First-principles data

| compound | symmetry | theory | remark | result |
|---|---|---|---|---|
| Cr2VO6 | P42/mnm | r2SCAN+U | metallic, and in good metals electrons carry most of the heat | ratio of bulk modulus to shear modulus 2.05; longitudinal wave velocity 8.99 km s⁻¹; shear sound velocity 4.89 km s⁻¹; Debye-averaged speed of sound 5.45 km s⁻¹; Debye temperature (ΘD) 763 K; minimum lattice thermal conductivity 2.3 W/m-K |
| tetragonal Ba8Bi4O3 | No. 139 | r2SCAN+rVV10 | - | formation energy -1.79 eV per atom |
| tetragonal Ti2Ni9Pd | No. 123 | r²SCAN | - | 3d orbital population per Ti atom (occupied states) 3.0; mean energy of the filled titanium 3d states measured from the Fermi level -2.79 eV; 3d orbital population per Ni atom (occupied states) 8.8; mean energy of the filled nickel 3d states measured from the Fermi level -2.06 eV; 4d orbital population per Pd atom (occupied states) 9.4; mean energy of the filled palladium 4d states measured from the Fermi level -3.40 eV |
| triclinic C22H40N10O8 | No. 2 | r2SCAN+rVV10 | - | electron density-of-states effective mass 7.5 mₑ; conduction-band effective DOS at 300 K 5.2e+20 cm^-3; splitting between the lowest and second-lowest conduction bands 0.00 eV; hole effective mass 33 mₑ; density-of-states mass md* for holes 17 mₑ; effective valence band density of states (300 K) 1.8e+21 cm^-3 |